BaScSe<sub>2</sub> (space group R-3m) | DFT (r2SCAN) (remark: doubtful) | c-axis resistivity–mean free path product 20.70 10⁻¹⁶ Ω m²
AgGe<sub>2</sub>La<sub>2</sub>Zn (space group P-6m2) | DFT (r2SCAN) | c-axis resistivity–mean free path product 35.99 10⁻¹⁶ Ω m²
GaGePt<sub>4</sub> (space group P4/mmm) | DFT (r2SCAN) | c-axis resistivity–mean free path product 17.94 10⁻¹⁶ Ω m²
BLi<sub>2</sub> (space group R-3m) | DFT-PBEsol | c-axis resistivity–mean free path product 35.25 10⁻¹⁶ Ω m²
W2TaMo3 (space group P4mm), on the lattice of Ti2TaMo3 | DFT (r2SCAN) | c-axis resistivity–mean free path product 9.247 10⁻¹⁶ Ω m²
BaMgGaSn2 (space group I-4m2) | DFT (r2SCAN) | c-axis resistivity–mean free path product 12.29 10⁻¹⁶ Ω m²
PdAuAgSn2 (space group P3m1), on the lattice of PdAuCuSn2 | DFT-PBEsol | c-axis resistivity–mean free path product 20.99 10⁻¹⁶ Ω m²
PtAu (space group P4/mmm), 1 + 1 superlattice | vdW-DF2 | c-axis resistivity–mean free path product 13.09 10⁻¹⁶ Ω m²